silicon-rich hydrogenated amorphous silicon nitride (SiN:H) with 13% H (modelled as Si52N56H16), reaction Si-N + NH3 → Si-NH2 + H-N of one molecule with one Si-N bond, at one 1.71 Å bond picked as typical, with the attacked Si bonded to 1 H and 3 N, and the leaving N to 3 Si at angles of 115° and 118° to the bond by r²SCAN+rVV10 (remark: this method missed its lab check on reaction energies; the glass is a bond-switching model; other bonds change too; the attacked bond doesn't fully break; includes a lasting rearrangement of the glass) -> reaction energy relative to the gas-phase molecule and the pristine glass (negative = exothermic) 1.55 eV
baddeleyite-type hafnium oxide, silver in an interstitial position (Ag$_\text{i}$), energetically preferred configuration in each charge state by HSE06 (remark: not checked against measurements) -> lowest of the three principal elastic dipole components, charge +1, Fermi level pinned to the VBM (positive = lattice dilation) 8.6 eV, elastic dipole tensor, middle principal component, q = +1, E$_{F}$ at VBM, positive if the defect expands the lattice 15.8 eV, most positive principal value of the elastic dipole tensor for charge state +1, Fermi level pinned at the VBM (positive for an expansive defect) 19.2 eV
Mo(110), with half a layer of O in threefold hollows (2×1), band of the symmetric Mo-O stretch of O bonded to three Mo (mixed with the motion of the slab's own bonds; 8 modes per cell), 1.1 nm² cell by rev-vdW-DF2 (remark: not checked against measurements) -> IR intensity per cell with the field normal to the surface 35 km/mol
the reaction cyclo[C(CH2CH3)CH2CH2CH2CH2]* → cyclo[C(CH2CH3)CH2CH2CH2CH]* + H* on Ir(111) by rev-vdW-DF2 (remark: this method missed its lab check) -> intrinsic activation energy of the surface step, from the adsorbed reactant 0.33 eV
scandium at the Σ5 (210)[001] symmetric tilt grain boundary in fcc copper, substitutional at the most open Cu site, one solute per 0.86 nm² by r2SCAN (remark: this method missed its lab check) -> energy change on moving the solute from a substitutional site in bulk Cu to the segregation site -0.82 eV
bixbyite In2O3 (Ia-3), S on O's site, charge +1, spin 1/2, about C1 symmetry, nucleus: In with 6 O at 2.12 to 2.25 Å, 3.57 Å from the atom with the most spin by DD-PBE0 on HSE06 geometries (remark: this charge is never the stable one; the isotropic part lacks core polarization) -> ¹¹⁵In isotropic hyperfine constant -51.0 MHz, anisotropic ¹¹⁵In hyperfine interaction constant b (A∥ = a + 2b) -1.34 MHz
dissociation of GeCl$_{2}$Br$_{2}$⁻ into GeClBr$_{2}$ and Cl⁻ in the gas phase by ωB97M-V//ωB97X-D3(BJ) (remark: not checked against measurements) -> dissociation energy at 0 K 2.28 eV
coincidence interface of Cu(111) with Ti(0001), 4:3 lattice match, 30° rotation, strains of -0.6% and -0.6% in Ti by r2SCAN (remark: an idealized interface) -> lowest formation energy of an interfacial Cu vacancy (against bulk Cu) 0.73 eV, lowest formation energy of an interfacial Cu interstitial (against bulk Cu) 1.30 eV
bare W(110), methoxo(methyl)bis(methylcyclopentadienyl)hafnium adsorbed on a full inhibitor layer of (dimethylamino)trimethylsilane (bound by SiMe3(NMe2) → SiC5H14N* + ½ H2; 2.0 per nm²), 1.48 nm² cell by rev-vdW-DF2//r²SCAN+rVV10 (remark: not checked against measurements) -> energy of molecular adsorption, with negative values meaning bound -0.54 eV
wurtzite-type AlN with zinc substituted on 16.7% and tantalum on 8.33% of the cation sites, zero pressure, single Al$_{36}$Zn$_{8}$Ta$_{4}$N$_{48}$ SQS realization, uniform (no nucleation or domain walls) switching through the layered hexagonal structure by r²SCAN+rVV10 (remark: this method missed its lab check; real films switch at far lower fields) -> theoretical intrinsic coercivity from the steepest slope of the polarization-reversal path, forward 25.9 MV/cm, backward-switching intrinsic E$_{c}$, from the steepest gradient of the energy–polarization path 25.5 MV/cm
non-crystalline In-Ga oxide of metal composition In:Ga = 1:1, hydroxyl's O at interstitial H (charge +1) by HSE06 on r²SCAN geometries (remark: such values missed their lab check; a learned potential made the glass; some sites include a lasting rearrangement of the glass) -> size of the quadrupole coupling C_Q of ¹⁷O (mean over the 3 sites where it's bonded to 3 In) 5.29 MHz, ¹⁷O C_Q magnitude (mean of the 4 sites with 1 In and 1 Ga neighbors) 5.71 MHz
a 6-atom Pd cluster on TiN(111), with a full layer of NH in the places of the next N, unreacted with the surface by PBEsol (remark: the same calculation in r2SCAN+rVV10 missed its lab check; an idealized termination; the flat form isn't level) -> energy of the heaped or upright form less the flat-lying form -1.69 eV
reaction Ru(tmm)* + O* → Ru* + CH2C(CH2)CH2O* on Ru(10-11), tmm: trimethylenemethane by RPBE//rev-vdW-DF2 (remark: the saddle is only one stage's, and another may be higher; DFT didn't follow the whole path) -> activation energy relative to the separately adsorbed reactants 2.18 eV
O vacancy near the interface of SiO$_{2}$ on the polar faces of 4H-SiC, in a-SiO$_{2}$ 3.4 Å from interface 1, the Si-face 4H-SiC(0001)/a-SiO$_{2}$ interface, site bound to 2 Si by HSE06 (remark: one site in one model; a metastable level; this method missed its lab check) -> Fermi level above the 4H-SiC VBM at which charge states +2 and +1 have equal formation energy 1.18 eV, energy of the 4H-SiC CBM above the +2/+1 transition level 1.95 eV, +2/+1 CTL referenced to the VBM of amorphous SiO$_{2}$ 3.49 eV, E$_{C}$ − E$_{t}$ (+2/+1, a-SiO$_{2}$) 3.98 eV, Fermi level above the 4H-SiC VBM at which charge states +1 and 0 have equal formation energy 0.62 eV, energy of the 4H-SiC CBM above the +1/0 transition level 2.51 eV
the reaction MoH2Cp2* + H* → MoHCp2* + H2* on Si-terminated Mo3Si(110) by RPBE//rev-vdW-DF2 (remark: this method puts whole depositions too far uphill) -> reaction energy E$_{rxn}$, non-interacting separate adsorbates -0.35 eV
wurtzite-type AlN with calcium substituted on 8.33% and germanium on 8.33% of the cation sites, 0 GPa, Al$_{40}$Ca$_{4}$Ge$_{4}$N$_{48}$ quasirandom supercell, single configuration by r²SCAN+rVV10 -> cell volume divided by the number of cation sites 21.83 Å³, c/a 1.603, mean internal coordinate u 0.3815